ZrSiO4 in I41/amd, Y on Zr's site, charge +1, spin 1, about C1 symmetry, nucleus: O with 1 Si at 1.66 Å and 2 Zr at 2.13 to 2.81 Å, 5.08 Å from the atom with the most spin / PBEsol on HSE06 geometries / isotropic hyperfine parameter a for ¹⁷O -14.4 MHz / anisotropic part b of the ¹⁷O hyperfine interaction (A∥ = a_iso + 2b) -30.7 MHz / ¹⁷O quadrupole coupling constant -5.78 MHz / spin-up minus spin-down electron count in the atom's Voronoi cell 0.399 electrons